Calculated properties

Within HSE, CoLi6Br8 (space group #225) is found to have a maximum magnitude of the atomic-sphere moment μ(Co) of 2.69 μB.
WVTa (space group #74) was studied in r²SCAN, where its Im ε_inter at ħω = 3 eV equals 22 and its Im ε_inter at ħω = 5 eV equals 14.